Simulation summary

V₅Al₂C₃ (R-3m, #166), neutral vacancy on the vanadium sublattice (v_V) (site 3 of 3), 40-atom cell | HSE06 | density of states within about 0.4 eV of the Fermi level 0.328 states/eV per atom
UPO4Cl (Cmcm) | PBEsol | formation energy -2.50 eV per atom
MgPt₃O₈ (R-3m, #166) | B3LYP | calculated widest gap near the Fermi level 2.177 eV | calculated gap between filled and empty levels 0.291 eV
Sc₄RhPd₂Au (R-3m, #166) | PET-OMAD-S (machine-learned potential) | lowest optical phonon at the zone centre (negative if imaginary) 53.58 cm⁻¹
scheelite zirconium germanate, Li substitutional on Zr (Li_Zr), 1 in 8 | PBEsol+SOC | net spin moment of the cell 2.998 μB | largest spin moment on one atom 0.273 μB | largest orbital moment on one atom, in size 0.004 μB
NiIn₃ (P4₂/mnm, #136), (1 0 0) face, 6.8 Å film | HSE06 (remark: doubtful: it includes the strain energy of another functional's geometry) | surface energy 0.82 J/m²
VMo (Fd-3m, #227) | HSE12s | density of states within about 0.2 eV of the Fermi level 0.774 states/eV per atom | mean Fermi velocity 5.752 10⁵ m/s
Mg2HfFeRh4 (P4/mmm) | r2SCAN | magnetic moment 0.54 μB per atom
RuSnSe, slab model of the (010) surface, about 9 Å thick (on the ordered crystal's own axes), with Te for the outermost Se | r2SCAN | work function 4.45 eV
MgTi₂Pd₉ (P4/mmm, #123), neutral Pd antisite on the Mg site (Pd_Mg), 48-atom cell | r2SCAN | density of states within about 0.4 eV of the Fermi level 0.611 states/eV per atom
ordered Sc₀.₃₇₅In₀.₂₅Al₀.₃₇₅N (P2/m, #10), neutral vacancy on the In sublattice (V_In) (site 2 of 2), 32-atom cell, from the pure elements | r2SCAN | formation energy 5.01 eV
CaMnOS (Cmc21) | BEEF-vdW (remark: not the ground state) | largest spin moment on one atom 4.318 μB